Simulation summary

formula & theory & remark & electron barrier [eV] & hole barrier [eV] \\
\hline
tetragonal Sn (100) deposited on monoclinic ScAl$_{3}$N$_{4}$ (010) [wurtzite (11-20)] & r²SCAN+rVV10 with HSE06 band edges & this method failed a lab check: a barrier's change between two metals on one substrate & 2.16 & 2.88 \\
P21/m Pt6Si5(001) on F-43m BeS(110), fit 3 & r²SCAN+rVV10 with HSE06 band edges & this method failed a lab check: a barrier's change between two metals on one substrate & 1.82 & 2.26 \\
cubic MgAg (110) deposited on half-Heusler VFeSb (110) & r²SCAN+rVV10 with HSE06 band edges & this method failed a lab check: a barrier's change between two metals on one substrate & 0.661 & 0.784 \\
ML GeSe in contact with TaS$_{2}$ & r²SCAN+rVV10 with HSE06 band edges & this method failed a lab check: a barrier's change between two contacts, against spectra & 1.85 & 0.0233 \\
hexagonal HfB$_{2}$ (0001) deposited on orthorhombic Bi$_{2}$TeO$_{5}$ (100) & r²SCAN+rVV10 with HSE06 band edges & this method failed a lab check: a barrier's change between two metals on one substrate & 1.73 & 1.36 \\
C2/m TaSb2(20-1) on F-43m CdSe(110) & r²SCAN+rVV10 with HSE06 band edges & this method failed a lab check: a barrier's change between two metals on one substrate & 0.0576 & 1.33 \\
hexagonal Zr (10$\bar{1}$0) deposited on sillenite Bi$_{12}$GeO$_{20}$ (100) & r²SCAN+rVV10 with HSE06 band edges & this method failed a lab check: a barrier's change between two metals on one substrate & 0.732 & 2.64 \\
Fm-3m ScAs(100) on P42/nmc Zn3P2(001) & r²SCAN+rVV10 with HSE06 band edges & this method failed a lab check: a barrier's change between two metals on one substrate & 1.12 & 0.0540 \\